Calculated properties

- amorphous SiO₂ surface with an OH density of 4.1 nm⁻², reaction O-H* + O-VOCl2* → (O)2VOCl* + HCl (later ligand exchange; following O-H* + VOCl3 → O-VOCl2* + HCl; the grafted V is bonded to one O of the surface), 1.45 nm² cell: rev-vdW-DF2//r2SCAN+rVV10 (remark: r2SCAN+rVV10 missed its lab check on barriers; one patch of a glass that a learned potential made) barrier height with respect to the start of the path 0.66 eV, Eb,rev referenced to the adsorbed products 0.24 eV, overall activation energy, largest rise from any state to a later one, with desorption included 0.66 eV
- adsorbate-free GaAs(110), etch step (*As)2(*AsH)GaF → the surface without it + GaF(g) (GaF leaving; once the site has reacted with 1 HF), 1.35 nm² cell: RPBE//r2SCAN+rVV10 (remark: not checked against measurements; a spin crossing wasn't calculated; a structure isn't fully relaxed; it's only for a move to another site; the saddle may be that of another motion) E_act 2.17 eV, reverse activation barrier with respect to the adsorbed final state 1.10 eV
- F-covered monoclinic HfO₂(-111), 18.3 F atoms/nm², ligand transfer F* + SiHCl(CH3)2 → H* + SiFCl(CH3)2, which hands H to a top Hf atom (originally bonded to 5 F and 3 O), 1.31 nm² cell: ωB97M-V//r2SCAN+rVV10 (remark: r2SCAN+rVV10 missed its lab check on barriers; the starting site has a lower form; the surface is metastable, as it has a lower form) Ea from the adsorbed state 1.19 eV, ETS relative to the separated reactants 0.52 eV, reverse barrier height referenced to the adsorbed products 0.33 eV
- dimerized Ge(100)-(2×1), θ(H) = 1 ML, one H on every dimer atom, reaction Ge-H* + GaMe3 → Ge-Me* + GaHMe2 (ligand's swap with surface hydrogen), 1.28 nm² cell: ωB97M-V//r2SCAN+rVV10 (remark: not checked against measurements) Ea from the adsorbed state 1.41 eV, TS energy vs. separated reactants 0.85 eV, Eb,rev referenced to the adsorbed products 1.37 eV, overall activation energy, largest rise from any state to a later one, with desorption included 1.41 eV
- NH₂/NH-terminated β-Si₃N₄(0001) (6.0 and 6.0 nm⁻², respectively), reaction N-SiH2(NHtBu)* + NH2 → N-SiH(NHtBu)* + NH3 (hydrogen abstraction by a radical; following N-H* + SiH2(NHtBu)2 → N-SiH2(NHtBu)* + tBuNH2; the grafted Si is bonded to one NH of the surface), 1.50 nm² cell: HSE06-D3(BJ)//r2SCAN+rVV10 (remark: not checked against measurements) activation energy Ea measured from the adsorbed state 0.09 eV, energy of the transition state with respect to the infinitely separated reactants -0.17 eV, reverse activation barrier Ea,r with respect to the adsorbed products 0.99 eV, overall activation energy (maximum energy increase from any state to any later state, including desorption) 0.29 eV
- clean Si(111)-2×2 with adatoms, reaction Si2Cl6(g) → Si2Cl5* + Cl* (dissociative adsorption; Si2Cl5 goes to the Si rest atom and Cl to the Si adatom) at an adatom and the nearest rest atom (bare Si and bare Si), 1.54 nm² cell: r2SCAN+rVV10 (remark: this method missed its lab check on barriers) Ea from the adsorbed state 0.23 eV, TS energy vs. separated reactants -0.29 eV, ΔE‡_rev 2.15 eV, overall energy barrier (largest rise from any state to a later one) 0.23 eV
- Ge(001)-(2×1)-H surface, reaction AsH3(g) + H* → AsH2* + H2(g) (exchange with a surface group; the two bonds swap partners) at a surface Sn atom next to Ge, 2.56 nm² cell: ωB97M-V//r2SCAN+rVV10 (remark: not checked against measurements) Ea from the adsorbed state 1.98 eV, TS energy vs. separated reactants 1.73 eV, Eb,rev referenced to the adsorbed products 2.41 eV, overall activation energy, largest rise from any state to a later one, with desorption included 1.98 eV
- (10-10) surface of AlN with one NH₂ bonded to each outermost aluminum atom and one H to each outermost nitrogen atom, etch step *Al + *NH2 + HF(g) + NH3(g) → *Al-F + NH3(g) + NH3(g) (HF turning NH2 into NH3, with NH3 as the proton's relay), 0.93 nm² cell: r2SCAN+rVV10 (remark: not checked against measurements; a barrierless path may exist; a higher saddle may lie on the way; the saddle covers only a later part of the step) activation barrier with respect to the path's initial configuration 0.34 eV, ETS (relative to separated reactants) -1.11 eV
- amorphous InGaZnO₄ network, reaction Ga-O + NH3 → Ga-NH2 + H-O of one molecule with one Ga-O bond, at one 1.91 Å bond picked for a low transition state, with the attacked Ga bonded to 5 O, and the leaving O to 2 Ga and 1 In at angles of 104° and 105° to the bond: rev-vdW-DF2 on r2SCAN+rVV10 geometries (remark: barely checked against measurements; a learned potential made the glass; other bonds change too; probably about 0.2 eV too low, to judge by coupled cluster on molecules; the search is unsure in glasses with a metal; includes the molecule's move from another atom, where it may react more easily) ΔE‡ relative to the molecule's lowest minimum beside the bond 1.03 eV
- InN(0001) with co-adsorbed H on surrounding sites, reaction AlCl3(g) + NH2* → NH(AlCl2)* + HCl(g) (exchange with a surface group; the two bonds swap partners) at a surface In atom, H on three top atoms in four, a neighbouring In bears H, 1.30 nm² cell: rev-vdW-DF2//r2SCAN+rVV10 (remark: not checked against measurements; a higher saddle may lie on the way; other bonds change too; the saddle covers only a later part of the step; the saddle may be that of another motion; the surface rearranged as it relaxed) activation barrier relative to an intermediate 2.53 eV, TS energy vs. separated reactants -0.30 eV, overall activation energy, largest rise from any state to a later one, with desorption included 2.70 eV
- bare GaN(10-10) surface, reaction NH2N(CH3)2(g) → NH2* + N(CH3)2* (dissociative adsorption; NH2 goes to the N atom and N(CH3)2 to the Ga atom) at two top atoms that face each other across a trough (bare Ga and bare N), 1.32 nm² cell: RPBE//r2SCAN+rVV10 (remark: r2SCAN+rVV10 missed its lab check on barriers) Ea from the adsorbed state 2.27 eV, TS energy vs. separated reactants 1.22 eV, ΔE‡_rev 1.55 eV
- otherwise clean (110)-oriented GaSb surface, reaction PH3(g) + CH3* → PH2* + CH4(g) (exchange with a surface group; the molecule's H atom bonds to the surface group's C atom, and the rest of the molecule stays on the surface) at a surface Ga atom, a neighbouring Sb bears H, 1.58 nm² cell: r2SCAN+rVV10 (remark: not checked against measurements) Ea from the adsorbed state 1.25 eV, TS energy vs. separated reactants 0.39 eV, Eb,rev referenced to the adsorbed products 1.35 eV